Calculated properties

Task: estimate the AM05 result for Ta3Ga (space group Pm-3n, No. 223).
Answer: volume 16.8 Å³/atom

Task: estimate the r2SCAN meta-GGA result for Cs2CdSnCl6 (space group Fm-3m, No. 225).
Answer: volume 31.7 Å³/atom